gaseous HfCl3(Me-amd)⁺, doublet, cation of: trichloro(N,N'-dimethylacetamidinato)hafnium; ωB97X-D3(BJ); Hirshfeld charge on the Hf atom: 0.69 e; least positive Hirshfeld charge on one Cl atom: -0.14 e; most positive Hirshfeld charge on one Cl atom: -0.13 e; Hirshfeld charge on the N,N'-dimethylacetamidinato ligand: 0.71 e; Hirshfeld spin population on the Hf atom: 0.01; lowest Hirshfeld spin population on one Cl atom: 0.00
gaseous HfEt(NMe2)⁺, doublet, rearranged, cation of: (dimethylamido)(ethyl)hafnium; ωB97X-D3(BJ); Hirshfeld charge on the Hf atom: 0.83 e; Hirshfeld spin population on the Hf atom: 0.89